DFT results

Q: What does HSE06@PBE give for AlInPAs (space group No. 25) (at a pressure of 1 GPa)?
A: The calculated smallest direct gap is 1.678 eV.

Task: estimate the PBE result for HfCs<sub>2</sub>Cl<sub>3</sub>I<sub>3</sub> (space group No. 160).
Answer: calculated smallest direct gap 2.699 eV